## thermal ALD of Rh on Rh(111) from [RhCl(PF3)2]2, then H2, doses: 10 Pa for 2 s then 100 Pa for 10 s, with 5 s purges
a mean-field microkinetic model on optB88-vdW//rev-vdW-DF2 (worse than guessing on published processes) results
remark: this model missed its lab check; unlimited, CVD-like growth from an endless supply of gas, with solid Rh2P favoured; not yet steady
net Rh growth per cycle (400 °C): 2.2 atoms/nm²